Computed values

1. monoclinic CuMg2InSe4 (space group Cm), at 300 K: r2SCAN+rVV10 phonon frequency below which 50% of the heat is carried 32 cm⁻¹, phonon frequency below which 90% of the heat is carried 84 cm⁻¹